- CrFeI4 (Cm): rev-vdW-DF2 mean distance from the I site to its first shell of neighbours 2.796 Å
- HfTiI8 (P2): PBE+D3(BJ) mean distance from the I site to its first shell of neighbours 2.809 Å
- TaPtAs2I2 (Pm): PBE+D3(BJ) mean distance from the I site to its first shell of neighbours 2.868 Å
- HfZrI4Cl4 (P2): PBE+D3(BJ) mean distance from the I site to its first shell of neighbours 2.858 Å
- hafnium iodide (HfI4) (P2/c): PBE+D3(BJ) mean distance from the I site to its first shell of neighbours 2.858 Å